According to r²SCAN-L, Al substituting for Ge in SrCo3Ge2 (P6/mmm) (1 in 12) has a N(E) within ~0.4 eV of EF of 0.909 states/eV per atom.

At the TPSS level, a neutral interstitial B atom (B_{i}) in Y2TaPd9 (No. 123) (24-atom cell) shows a N(E) within ~0.4 eV of EF of 0.555 states/eV per atom.

At the TM level, Y2IrPd3Ga4 (No. 115) shows a N(E) within ~0.4 eV of EF of 0.551 states/eV per atom.

At the optB88-vdW level, Ta3Nb4C7 (R-3m) shows a N(E) within ~0.4 eV of EF of 0.343 states/eV per atom.